First-principles data

At the r²SCAN+rVV10 on rescaled r²SCAN geometries level, C trapped at a vacancy of Zr in ZrB2 [P6/mmm] (C next to 3 B, host B displaced off the lattice sites) (remark: not checked against measurements) shows an interstitial C–vacancy binding energy without zero-point correction (positive = attractive) of 1.19 eV and a C–vacancy binding energy (relative to interstitial C, positive for attraction, with r2SCAN ZPE correction) of 1.24 eV.